Calculated properties

| Compound | Symmetry | System | Theory | Remark | Result |
|---|---|---|---|---|---|
| dissociation of adsorbed MoF5 into adsorbed MoF4 and F on the Mo-covered, Si-terminated Mo3Si(110) surface (17.7 Mo nm⁻²) | - | 1.35 nm² cell | r²SCAN+rVV10//rev-vdW-DF2 | the same calculation in rev-vdW-DF2 missed its lab check on clean surfaces' barriers; may include the slab's own magnetism; an adsorbed state may be short-lived; it may split as it lands; further bonds break past the saddle | activation barrier from the adsorbed reactant 0.18 eV |
| monoclinic diarsenic triselenide | P21/c, No. 14 | point defect Pd_{As}, on the 4e site with 3 Se neighbours at a mean 2.42 Å | DD-RSH-CAM | a charge may not be stable | lowest stable charge -3 e |
| BaSnO3 | Pm-3m | cubic perovskite structure, in tension along [100], other stresses relaxed | DFT (r2SCAN) | not checked against measurements; in r2SCAN an instability sets in before the peak | engineering tensile strain at the peak stress 22.5 % |
| amorphous In-Zn oxide (In:Zn = 2:1) | - | In atom (neighbours O at 2.12, 2.20, 2.22, 2.26 and 2.44 Å; H at 1.81 Å; nearest metal Zn at 3.19 Å; 1.8 Å from the defect) at interstitial H (charge -1; as H on metal; nearest metals In at 1.8 Å, Zn at 2.2 Å, Zn at 2.5 Å, In at 2.7 Å and In at 3.0 Å) | LAK ΔSCF on r²SCAN geometries | not checked against measurements; a learned potential made the glass; usually not the lowest form at this charge; includes a lasting rearrangement of the glass; without the cell's charged background, about 0.2 eV higher per unit of positive charge | core-level In 3d binding-energy shift (relative to its element's mean in the defect-free film) -0.26 eV |
| Cu substituting for Co at the coincidence interface of Si-terminated CoSi2(111) with N-terminated wurtzite AlN(000-1) | - | one solute atom per 1.10 nm², matched at 9:13 surface cells, rotated by 13.9°, AlN strained by 0.7% and 0.7% | DFT-PBEsol | the same calculation in r2SCAN missed its lab check; an idealized interface, with no sites tried inside the AlN; the conductor would break within itself first | Rice-Wang change in the work of separation per solute atom (negative if embrittling) (solute on the CoSi2 fracture surface) -0.23 eV |
| HfZrO4 (hafnium zirconate) | Pc, No. 7 | N_{O}–N_{O} center, an ordered alloy, in its lowest form at each charge | DD-r²SCAN | not checked against measurements | relaxation volume (charge +1, Fermi level at the valence band top) 5.6 Å³; relaxation volume (charge +1, Fermi level at the conduction band bottom) 7.8 Å³ |
| H-Si(111) surface with each top Si atom singly terminated | - | etch step (*Si)3Si(OH) + H2O2(g) → (*Si)2Si(OH)2 + *Si(OH) (H2O2 breaking the Si-Si back bond), 1.15 nm² cell | r²SCAN+rVV10 | - | change in the cell's outward dipole (after the step, with any gaseous product gone, from the surface before the step) -0.08 e Å |
| CH3O adsorbed on Ir(111) precovered with 1.9 acac per nm² | - | 1.61 nm² cell, acac: acetylacetonate | rev-vdW-DF2 | this method missed its lab check on clean surfaces; the clean surface's cell may differ in width | change in adsorption energy from the clean surface (positive if weaker) -0.16 eV |